First-principles data

(H3O)2SO4·6H2O [Cc]; r2SCAN+rVV10; electron effective mass: 0.56 electron masses